DFT results

* SnVS4 (space group P3m1, no. 156), (0001) plane strained biaxially by +1%: r2SCAN+rVV10 largest spin moment on one atom 1.317 μB
* GeSi2O6 (space group C2, no. 5), +2.4% axial strain along [100] at fixed cross-section: DFT-PBE mean electron effective mass 0.55 m_e